Formula; Space group; Case; Functional; Remark; Result
a-Hf2Si2O5N2; -; one triplet O2 molecule, at one cell's bottleneck, in a ring of 2 Hf, 4 Si, 2 N and 4 O atoms, centred 1.84 Å from the nearest atom of the undisturbed glass, closest contact O to O 2.32 Å; r²SCAN on r²SCAN+rVV10 geometries; "not checked against measurements; a learned potential made the glass; the search can miss sites where the gas takes an electron or reacts; for the intact gas, which may also react with the glass; the gas is partly an ion, which semilocal DFT favours; some of the gas's spin passes to the glass"; energy barrier for diffusion along the easiest path through the glass (highest point minus lowest-energy site) 2.39 eV
reaction Mo((CH3)3CN)2Cl2* → Mo((CH3)3CN)2Cl* + Cl* on Mo(110) precovered with 14.3 Zn per nm²; -; 1.75 nm² of surface per periodic cell; optB88-vdW//rev-vdW-DF2; "the same calculation in rev-vdW-DF2 missed its lab check on clean surfaces' barriers; an adsorbed state may be short-lived"; Ea from the adsorbed reactant 0.00 eV
amorphous In-Ga-Zn oxide (In:Ga:Zn = 2:1:3); -; "O atom (bonded to 2 In and 2 Zn; 4.00 Å from the defect) at an O vacancy holding one H (charge -1; as H on metal; the missing O was bonded to 2 In, 1 Ga and 1 Zn; nearest metals In at 1.8 Å, In at 2.2 Å, Ga at 2.4 Å, Zn at 2.8 Å and Zn at 3.4 Å)"; r²SCAN; "not checked against measurements; a learned potential made the glass; it may ionize in a larger cell; metals trap two of the electrons, and in HSE06 such forms are almost never as stable as charge +1; includes a lasting rearrangement of the glass; without the cell's charged background, about 0.2 eV higher per unit of positive charge; with the core hole its sign may differ"; "initial-state O 1s core-level binding energy shift relative to the O average in the defect-free film 0.20 eV; defect-induced initial-state shift in the O 1s binding energy of the same atom -0.11 eV"
beta-Ga2O3; C2/m; N on O's site next to S on O's site, charge 0, spin 1/2, on the O site with 3 Ga at a mean 1.91 Å and the O site with 3 Ga at a mean 1.87 Å, about C1 symmetry, nucleus: Ga with 1 N at 1.94 Å and 5 O at 1.95 to 2.14 Å, 1.94 Å from the atom with the most spin; HSE06; "this charge is never the stable one; the isotropic part lacks core polarization"; "⁶⁹Ga principal hyperfine coupling constant (smallest in magnitude) -108 MHz; gallium-69 hyperfine parameter along the principal axis of second-strongest coupling -113 MHz; largest-magnitude principal value of the ⁶⁹Ga hyperfine tensor -115 MHz"
amorphous Ga-Zn oxide (Ga:Zn = 5:1); -; Ga atom (bonded to 4 O at 1.84 to 1.89 Å), defect-free, quenched sample 4; LAK on r²SCAN geometries; "such values missed their lab check; a learned potential made the glass"; ⁷¹Ga quadrupolar coupling constant C_Q 12.2 MHz
AlCp adsorbed on Al-terminated Ni2Al3(10-11); -; -; detailed balance with unit sticking on rev-vdW-DF2; this method missed its lab check on binding energies; "log10 of the rate constant for desorption in s⁻¹ at 200 °C -1.4; log10 of the rate constant for desorption in s⁻¹ at 300 °C 1.5; log10 of the rate constant for desorption in s⁻¹ at 400 °C 3.6"
gas-phase dissociative electron attachment e⁻ + SbH2(OtBu) → SbH2 + OtBu⁻; -; -; ωB97M-V//ωB97X-D3(BJ); not checked against measurements; 0 K thermochemical limit for the reaction 0.92 eV
ferroelectric Pca2_1 ZrO2(001) film sandwiched between Mo(110) electrodes under short-circuit conditions; -; 8 cation planes thick, bcc Mo strained to fit the film, abrupt single-domain model, polarization counted from cubic fluorite, with 1/2 O added for each outermost cation at its top interface, polarized away from the top interface; PBEsol on r²SCAN+rVV10 geometries; not checked against measurements; change in conduction band offset at the top electrode relative to the stoichiometric interface -0.14 eV
Cu; Fm-3m; random distribution of Pt on the Cu sublattice, defect-to-lattice-site ratio 2.9:100; PBEsol; -; N(EF) 0.30 states/(eV atom)
HfZrO4; Pc; Hf-site Y paired with O-site F (Y_Hf–F_O), polar orthorhombic phase, Hf and Zr in alternate (001) planes, charge -1, spin 1/2, on the O site with 1 Hf and 2 Zr at a mean 2.11 Å, about C1 symmetry, nucleus: Zr with 6 O at 2.11 to 2.39 Å and 1 F at 2.18 Å, with the most spin; HSE06; "hardly checked against measurements for such a metal; this charge is never the stable one; much of the isotropic part may be the PAW potential's error; the isotropic part is numerically unsure by about 3 MHz; the orbital term is left out, and may be large; the isotropic part lacks core polarization"; "smallest-magnitude principal value of the ⁹¹Zr hyperfine tensor 47.6 MHz; ⁹¹Zr hyperfine interaction tensor eigenvalue of second-largest magnitude 77.3 MHz; ⁹¹Zr principal hyperfine coupling constant of largest magnitude 97.9 MHz"
H3PO4-induced splitting of the Si–N bond in a water-solvated silicon nitride cluster (Si(NH2)2F-NHSiH3); -; 6 extra explicit H2O, [etchant] = 1 M, associative pathway; LC-ωPBE-D3(BJ)/SMD//B3LYP-D4; this method missed its lab check; "Int3 adduct free energy vs. free reactants (25 °C) -50.6 kJ/mol; ΔG(isolated reactants → H-transfer TS4) at 25 °C -54.9 kJ/mol; ΔG for forming the fourth intermediate, an adduct, from the isolated reactants at 25 °C -70.0 kJ/mol; free-energy difference at 25 °C (fifth intermediate, an adduct, minus separated reactants) -104.3 kJ/mol; ΔG(TS6, Si–N cleavage) vs. separated reactants at 25 °C -64.9 kJ/mol; Gibbs energy ΔG of the post-reactive complex relative to the reactants at infinite separation (25 °C) -89.4 kJ/mol"
the reaction CH2CH(CH2)NH* → CH2CH(CH2)N* + H* on Al-terminated NiAl(100); -; -; rev-vdW-DF2; -; "r(N···H) of the scissile bond in the transition structure 1.61 Å; TS imaginary mode frequency with a frozen slab (absolute value) 1435 cm⁻¹; transition-state net Bader charge of the adsorbate -2.90 e; zero-point energy contribution to the forward activation barrier -0.24 eV"
a-InGaZnO (In:Ga:Zn = 2:3:1); -; "O atom (bonded to 2 In, 1 Ga and 1 Zn; 3.01 Å from the defect) at interstitial H (charge +1; as a hydroxyl; nearest metals Ga at 2.5 Å, In at 2.6 Å, In at 2.8 Å, In at 2.8 Å and In at 3.1 Å)"; r²SCAN; "such values missed their lab check; a learned potential made the glass"; "¹⁷O C_Q 2.87 MHz; ηQ 0.32"
indium gallium oxide (amorphous, 3 In per 1 Ga); -; O atom (bonded to 2 In and 1 Ga at 1.89 to 2.20 Å), quenched structure 8, no defects; r²SCAN with semicore states; "such values missed their lab check; a learned potential made the glass"; ¹⁷O C_Q 4.87 MHz
aqueous [Zr(C4H2O4)(OH)2(H2O)2]; -; "octahedral, singlet, ligand bound by 2 carboxyl O; ligand, in any protonation state: maleate"; B3LYP-D4/C-PCM with 12 explicit outer waters; -; "⟨r(Zr–O_carboxyl)⟩ 2.135 Å; average Zr–OH bond length 1.990 Å; average zirconium–water bond length 2.248 Å; number of hydrogen bonds accepted from the solute by outer-shell water molecules 6; number of H-bonds accepted by the solute from the outer waters 5"
pristine monoclinic HfO2(-111); -; Al atom (bonded to O and 2 C, and to O of the surface) of intact adsorbed AlMe2(OiPr), surface concentration Γ = 0.76 nm⁻²; r²SCAN on r²SCAN+rVV10 geometries; -; "Al Bader charge (ground state) 2.38 e; Bader charge on core-ionised Al, counting the hole's positive charge 2.60 e; extra electrons in the adsorbate's Bader volumes with the core hole relative to the ground state (overestimate of charge transfer) 0.22"
P4mm KNbO3(001) ferroelectric capacitor with LaO-terminated LaNiO3(001) top and bottom electrodes in short circuit; -; 17 cation planes thick, ending in NbO2, cubic perovskite LaNiO3 strained to fit the film, started as one domain; r²SCAN+rVV10; not checked against measurements; "algebraically smaller principal strain of the electrode made commensurate with the film (compression negative) 4.6 %; maximum principal strain of the electrode matched to the film (tensile positive) 4.6 %"
4H-SiC(0001), with one OH on each top Si atom; -; ordered monolayer of the silanetriol C6H8O3Si (O-H* + R-Si(OH)3 → O-Si(OH)2R* + H2O, R = phenyl), 4.07 molecules per nm², 2 per cell; optB88-vdW on rev-vdW-DF2 geometries; "not checked against measurements; on the hexagonally stacked one of this polytype's two terraces; the silanes aren't cross-linked"; energy change per molecule on reaction of the gas with the uncoated surface (negative if energy is released) -0.58 eV
V_O–H complex near the o-Hf0.5Zr0.5O2(100)/a-SiO2 interface; -; 1.9 Å from interface 1 on the amorphous SiO2 side; HSE06; "one site in one model; the passivant doesn't stay bonded at the defect; a nearby site is lower; a lower state of another sort isn't counted; this method missed its lab check"; CTL (+3/+1) relative to the o-Hf0.5Zr0.5O2 VBM 1.72 eV
α-cristobalite SiO2(101) surface with 4.9 single silanol groups per nm²; -; "band of the O-H stretch of weakly hydrogen-bonded OH bonded to Si (the higher in wavenumber of 2 such; 2 modes per cell) at the reacting site before the step O-SiMe3* + BCl3 → O-BCl2* + SiMe3Cl (earlier: SiMe3(NMe2) binds at O-H and loses NMe2 as HNMe2), cell covering 1.6 square nanometres"; PBEsol; not checked against measurements; out-of-plane IR intensity per cell 0.4 km/mol
reaction Mo((CH3)3CN)2(N(CH3)2)2* → Mo((CH3)3CN)2(N(CH3)2)* + N(CH3)2* on Si-terminated tetragonal MoSi2(112) precovered with 2.4 N(CH3)2 per nm²; -; 1.65 nm² of surface per periodic cell; rev-vdW-DF2; "this method missed its lab check on clean surfaces' barriers; the surface itself rearranges; the layer rearranges into a higher form than its reference, and a lower one may exist"; "Ea from the adsorbed reactant 0.91 eV; apparent activation barrier, referenced to the gas-phase reactant -1.27 eV"
12-cation-layer (11-20) free-standing slab of La2O3 in the hexagonal P-3m1 phase; -; 3.9 x 3.9 x 6.1 Å reference cell for hkl, uncovered surfaces; r²SCAN+rVV10; not checked against measurements; "specific surface energy (mean of both faces) 1.3 J/m^2; relative energy vs. bulk hexagonal P-3m1 phase 282.7 meV per cation; abs. face-to-face vacuum-level offset 0.00 eV"
beta-Si3N4; P6_3/m; Si-site Ir (Ir_Si), in the q = +1 charge state; PBEsol; its small supercell probably lowers the symmetry; "d(Ir–N) to the closest N atom 1.83 Å; Ir–N stretching force constant for the nearest N atom 29.7 eV/Å²; 2nd to 3rd shortest Ir–N interatomic distance 1.93 Å; radial force constant kr between Ir and each of the 2nd to 3rd closest neighbouring N atoms 18.8 eV/Å²; Ir–N distance (4th nearest N atom) 1.98 Å; Ir–N stretching force constant for the 4th nearest N atom 12.7 eV/Å²"
the gas-phase protolysis Al(NH2)2F + NH3 → Al(NH2)3 + HF; -; -; CCSD(T)//ωB97X-D3(BJ); -; ΔH_rxn at 298 K 103.3 kJ/mol